DFT (PBEsol) run on ZrN [Fm-3m, No. 225], randomly distributed B_N substitutional defects, 2.9 defects per 100 lattice sites, i.e. 6% of the N sublattice finished: minimum B–B nearest-neighbor distance = 3.24 Å, minimum interatomic distance r_min for B-N pairs = 3.22 Å, minimum interatomic distance r_min for B-Zr pairs = 2.29 Å, minimum N–N nearest-neighbor distance = 3.16 Å, minimum interatomic distance r_min for N-Zr pairs = 2.26 Å, minimum Zr–Zr nearest-neighbor distance = 3.19 Å